Simulation summary

TiMnCo4 in F-43m, cubic, +3% biaxial strain parallel to (001)
functional: r2SCAN
remark: doubtful
density of states within about 0.2 eV of the Fermi energy: 0.913 states/eV per atom
spin polarization ratio near the Fermi energy: -52.86 %
highest spin magnetic moment among all atomic sites: 3.586 μ_B

Nb5C4N in R-3m
functional: SG4
density of states within about 0.2 eV of the Fermi energy: 0.372 states/eV per atom